Formula & Symmetry & Functional & ΔH$_f$ [eV per atom] \\
\hline
Ca$_3$Ta$_2$Nb$_4$O$_{12}$ (calcium tantalum niobium oxide) & #25 & PBEsol & -2.79 \\
PrFeN$_2$ (praseodymium iron nitride) & #63 & r²SCAN & -0.94 \\